LaGa2 in P6/mmm by SevenNet-0 (machine-learned potential) -> bulk modulus 66 GPa
tetragonal Mn3Co5Ni2 in P4/mmm by BEEF-vdW (remark: not the ground state) -> net moment 1.05 μB per atom
monoclinic Sc2PdPt8Bi in Cm, close dopant pair by HSE06 -> density of states within about 0.4 eV of the Fermi level 0.399 states/eV per atom
hexagonal Ca2Mg2CuP3 in P6_3/mmc, neutral antisite Ca on the Mg sublattice, 48-atom cell, chemical potentials of the pure elements by HSE06 (remark: doubtful: it includes the strain energy of another functional's geometry) -> defect formation energy 0.30 eV
monoclinic CaV2O6 in C2/c, (110) slab, 14.0 Å thick by PBEsol -> calculated smallest direct gap 2.946 eV
trigonal Mg3CdZn4S8 in P3m1, substitutional Bi on the Mg site (site 1 of 3), site fraction 1/9 by HSE06 -> calculated widest gap near the Fermi level 1.563 eV, calculated gap between filled and empty levels 0.000 eV
tetragonal Y2ZrAs3 in I4/mmm, (100) slab, 8.0 Å thick by LDA -> density of states within about 0.2 eV of the Fermi level 0.399 states/eV per atom
orthorhombic CaLa2Ni2 in Cmmm, (100) slab, 6.2 Å thick by HSE06 -> density of states within about 0.2 eV of the Fermi level 0.753 states/eV per atom
rhombohedral Al4C3 in R-3m, Re substituting for Al (4-fold site), 1 in 28 by HSE06 (remark: doubtful) -> calculated widest gap near the Fermi level 1.169 eV [measured: undoped Al4C3 (R-3m): band gap = 2.0 eV (approximate value)]
Ba2SiS4 in P21/m, neutral Ba vacancy (11-fold site), 28-atom cell by PBEsol (remark: doubtful: the moment doesn't fit the electron count, so bands are partly filled on this k-mesh) -> net spin moment of the cell 0.858 μB, largest spin moment on one atom 0.121 μB
rhombohedral SrNiAl2 in R-3m, (11-20) slab, 12.5 Å thick by OFR2 -> work function 3.42 eV
monoclinic AgIBr2 in C2/m by HISS+SOC -> calculated band gap 1.78 eV
SrHfO3 in P4/mbm by HSE06+BSE -> reflectance at 589 nm 13.98 %, refractive index at 589 nm 2.195
AgCd2GaS4 in Pmn21, Cu substituting for Cd, 1 in 8 by r2SCAN -> lattice constant a 8.126 Å, lattice constant b 6.832 Å, lattice constant c 6.605 Å, mean distance from the doped site to its 4 nearest neighbours 2.316 Å, change in volume per atom -2.347 %
cubic MgZrRhNi in F-43m, neutral antisite Rh on the Zr sublattice, 32-site supercell by r2SCAN -> density of states within about 0.4 eV of the Fermi level 0.646 states/eV per atom
Pb4SnSe2Te3 in Imm2 by PBEsol -> volume 31.0 Å³ per atom